Simulation summary

Crystal, Symmetry, Case, Theory, Remark, low-field Hall coefficient R_0 for H ∥ a at T = 295 K [×10⁻¹⁰ m³/C], "low-field ordinary Hall coeff. (295 K, B ∥ c, n-type negative) [×10⁻¹⁰ m³/C]", "Ordinary ⟨R_H⟩ (295 K, B → 0, orientation average) [×10⁻¹⁰ m³/C]"
AsCNb2 MAX phase, -, geometry optimized at the r²SCAN level, LAK + Boltzmann transport with a constant mean free path, the same calculation in r2SCAN missed its lab check, -0.339, -1.94, -0.874
YNb6Sn6, P6/mmm, r2SCAN structure, LAK + Boltzmann transport with a constant relaxation time, the same calculation in r2SCAN missed its lab check on Hall coefficients for a constant mean free path, 7.15, 15.1, 9.80